Simulation summary

* Hf2ZrNbO8 (P2): DFT (PBE) (remark: doubtful) density of states within about 0.4 eV of the Fermi level 0.342 states/eV per atom
* Pb3CdSe4 (R-3m): DFT (PBE) density 7.694 g/cm³, mean distance to the nearest neighbour 3.025 Å, lattice constant a 4.315 Å, lattice constant c 42.16 Å, mean distance from the Cd site to its 6 nearest neighbours 2.919 Å
* Co3NiSiGe (#6): revPBE (remark: doubtful: it includes the strain energy of another functional's geometry) formation energy -0.3 eV/atom
* wurtzite gallium mononitride: GW (G0W0 from PBE) calculated band gap 3.1 eV [observed: band gap = 3.4 eV (wurtzite, at Γ)]